First-principles data

DFT-HSE06 gives GeSi3 in P2/m a calculated minimum direct band gap of 1.200 eV.
PET-OMAD-S (machine-learned potential) predicts that rhombohedral Mg$_{2}$Cd$_{2}$HgTe$_{5}$ in No. 160 has a single-crystal elastic constant C44 of 8.96 GPa, a VRH Poisson's ratio of 0.372, a polycrystalline longitudinal sound velocity of 3.099 km s⁻¹, a v$_{t}$ (polycrystal) of 1.398 km s⁻¹ and a θ$_{D}$ from elastic constants of 145.0 K.
DFT-PBEsol gives monoclinic Ba$_{6}$S$_{5}$Te in No. 12 (remark: doubtful) a CBM effective mass of 0.42 mₑ.
DFT-r2SCAN predicts that MoW3 in Immm has a volume per atom of 15.8 A^3/atom.
DFT-r2SCAN predicts that trigonal Hg$_{4}$SSe$_{2}$Te in No. 156 (remark: without LO-TO splitting) has an ω$_{max}$(Γ) of 246 cm-1.
DFT-HSE06 gives LiO8 in Cm (at 1.5 GPa) (remark: doubtful: it relaxed to a cell whose proportions differ from the given one's by over 8%) a calculated energy band gap of 0.00 eV.
rSCAN predicts that rhombohedral ordered Ba$_{0.5}$Sr$_{0.5}$Te in No. 160 (remark: doubtful: it includes the strain energy of another functional's geometry) has an enthalpy of formation of -1.97 eV atom⁻¹.
PBEsol+DMFT gives orthorhombic TaZr$_{2}$TiN$_{4}$ in No. 25 a maximum long-time d-shell magnetic moment in the paramagnetic phase of 0.113 μB, a largest instantaneous d-shell magnetic moment of 1.445 μB and a quasiparticle mass enhancement factor m*/m$_{b}$ of 1.084.
DFT-r2SCAN predicts that tetragonal AuGaTe$_{2}$ in No. 122 (+3.6% uniaxial strain along [110]) has an energy relative to the unstrained structure of 6.915 meV/atom and a σ (uniaxial, tension positive) of 1.997 GPa.
SevenNet-l3i5 (machine-learned potential) predicts that hexagonal CrPt$_{5}$ in No. 189 (remark: not the ground state; without LO-TO splitting) has an ω$_{max}$(Γ) of 172 cm-1.
DFT-r2SCAN predicts that orthorhombic CsZnAgSe$_{2}$ in No. 67 has a volume per atom of 29.4 A^3/atom.
DFT-r2SCAN gives hexagonal YZrCu$_{2}$Sn$_{2}$ in No. 187 an enthalpy of formation of -0.54 eV atom⁻¹.
DFT-r2SCAN gives hexagonal RbKHgP in No. 186 an enthalpy of formation of -0.19 eV atom⁻¹.
DFT-r2SCAN predicts that tetragonal yttrium disilicide (+3% biaxial strain in the (110) plane) has a unit-cell parameter a of 4.002 Å, a c lattice constant of 14.99 Å, a volumetric mass density of 4.018 g/cm^3, an average nearest-neighbour interatomic distance of 2.597 Å, a shortest Y–neighbor distance in the first coordination shell of 3.022 Å and a longest center-to-vertex distance in the Y coordination polyhedron of 3.219 Å. In experiments on unstrained YSi2 (alpha-ThSi2 type, I41/amd), a = 4.04, c = 13.42 Å. In experiments on unstrained YSi2 (tetragonal, I41/amd), the density is 4.39 g/cm³ (theoretical density).
DFT (LDA) predicts that Hf2GeN4 in I-42d (+2.4% uniaxial strain along [001]) has an energy relative to the unstrained structure of 5.355 meV/atom and a σ (uniaxial, tension positive) of 5.787 GPa.
DFT-r2SCAN predicts that orthorhombic Rb$_{2}$K$_{2}$SeS in No. 31 (+1% biaxial strain in the (010) plane, other dimensions held) has a lowest optical phonon frequency at Γ (imaginary shown as negative) of 44.34 cm-1, an orientationally averaged electronic relative permittivity ε$_{r}$,∞ of 3.321 and a static refractive index n(0) averaged over directions of 1.823.
DFT-r2SCAN gives rhombohedral MgAl$_{2}$SiO$_{6}$ in No. 148 a m$_{h}$* (harmonic average over directions) of 1.965 mₑ.
DFT-HSE06 predicts that trigonal V$_{6}$CN$_{2}$ in No. 149 has a calculated energy band gap of 0.00 eV.
DFT-PBEsol predicts that trigonal Si$_{5}$Sn in No. 156 has a volume per atom of 22.2 A^3/atom.
DFT-PBEsol gives orthorhombic Hf$_{2}$ZrTiO$_{8}$ in No. 35 (+1.2% biaxial strain in the (001) plane) a volume per atom of 12.2 A^3/atom.
PET-MAD-S 1.6 (machine-learned potential) predicts that LaTa2Ir2 in I4/mmm has a single-crystal elastic constant C44 of 33.72 GPa, a VRH Poisson's ratio of 0.322, a polycrystalline longitudinal sound velocity of 3.305 km s⁻¹, a v$_{t}$ (polycrystal) of 1.694 km s⁻¹ and a θ$_{D}$ from elastic constants of 204.2 K.
PET-OMAD-S (machine-learned potential) gives monoclinic ordered Sn$_{0.25}$Si$_{0.75}$O$_{2}$ in No. 10 a bulk modulus K of 259 GPa.
PET-OMAD-S (machine-learned potential) gives tetragonal CaMg$_{5}$N$_{2}$Bi$_{2}$ in No. 139 an enthalpy of formation of -0.67 eV atom⁻¹.
PET-OMat-S (machine-learned potential) predicts that cubic CsNa$_{2}$Sb in No. 225 has a bulk modulus K of 17 GPa.